First-principles data

The etch step (*Ge)GeCl3 + *Ge-Cl → *Ge-*Ge + GeCl4(g), where the two that stay were already bonded before the step (GeCl4 leaving, with a neighbour's Cl; once the site has reacted with 2 HCl) on Ge(111) with one Cl bonded to every outermost Ge atom (A = 1.25 nm² per surface cell) was studied in rev-vdW-DF2//r2SCAN+rVV10 (remark: r2SCAN+rVV10 missed its lab check on barriers; includes the strain of a crowded layer; its electronic state is in doubt), where its activation energy E_a equals 0.11 eV and its largest cumulative energy rise from any state to a later one on the reaction and desorption pathway equals 0.31 eV.

Within GGA-PBEsol, Be-alloyed rock-salt SrO containing 1 Be in place of Sr per 16 formula units (relaxed to zero stress, R3m symmetry) (remark: not checked against measurements) is found to have a lowest optical phonon frequency at q = 0 (32-atom cell, no non-analytic correction) of 82 cm^-1 and a highest Γ-point optical phonon frequency (32-atom cell, without LO-TO splitting) of 737 cm^-1.

conversion of surface-bound Ir(N,N′-dimethylacetamidinato)(CO)2 into Ir(CH3NC(CH3)NCH2)(CO)2* and an adsorbed H atom on a (111) iridium surface with 7.4 coadsorbed Si atoms per nm² (1.61 nm² cell, Me-amd: N,N'-dimethylacetamidinate) was studied in RPBE//rev-vdW-DF2 (remark: the surface itself rearranges; it binds differently on the clean surface), where its transition-state destabilisation relative to the clean surface, both energies referenced to the gas (positive = less stable) equals 0.02 eV.

Within ωB97M-V/SMD//B3LYP-D4, the hydrolytic ring opening of the silicon nitride model cluster SiF2NH(SiH2NH)2 at the Si–N bond of SiF2-NH with H3PO4 assistance in aqueous solution (extra explicit waters: 3, etchant: 1 M, mechanism: associative) (remark: this method missed its lab check; ωB97M-V's Si-N barriers are far below those from measured etch rates) is found to have a gas-phase ΔE_el part of the activation Gibbs energy at 25 °C of 75.0 kJ mol⁻¹, an implicit-solvent correction to the activation free energy at 25 °C of 9.2 kJ mol⁻¹, a ΔZPE‡ at 25 °C of -6.0 kJ mol⁻¹, a thermal enthalpy component of the free energy barrier at 25 °C of -1.9 kJ mol⁻¹ and an activation entropy term −TΔS‡ at 25 °C of 0.2 kJ mol⁻¹.